Computed values

Q: What does MACE-MPA-0 (machine-learned potential) give for Zn2PtSn (space group #36)?
A: The K0 is 81 GPa.

Q: What does SOGGA give for ZnRhTe (space group #216)?
A: The K0 is 128 GPa.

Q: What does PET-MAD-S 1.6 (machine-learned potential) give for BeZnPb2As4 (space group #1)?
A: The K0 is 56 GPa.

Q: What does DFT (PBEsol) give for Ag5Au3 (space group P2/m)?
A: The K0 is 139 GPa.

Q: What does PET-OMat-S (machine-learned potential) give for LuFeSi (space group #62)?
A: The K0 is 122 GPa.

Q: What does DFT-LDA give for RbLiZnTe2 (space group #119)?
A: The K0 is 31 GPa.

Task: estimate the DFT (PBEsol) result for Hf5Mn4Ru (space group P4/mmm).
Answer: K0 175 GPa

Task: estimate the PET-OMat-S (machine-learned potential) result for Ni2Pd8Ga (space group #12).
Answer: K0 164 GPa

Q: What does PET-OMAD-S (machine-learned potential) give for ordered Mg0.25Cd0.5Zn0.25Te (space group #25)?
A: The K0 is 41 GPa.

Q: What does PET-OMAD-S (machine-learned potential) give for SrAg2S2 (space group #164)?
A: The K0 is 63 GPa.

Task: estimate the MACE-MPA-0+D3(BJ) (machine-learned potential) result for ordered In0.5Ga0.5S (space group #156) (fixed InGaSe2 cell).
Answer: K0 14 GPa

Task: estimate the HISS result for IrTi4Al5 (space group #123).
Answer: K0 140 GPa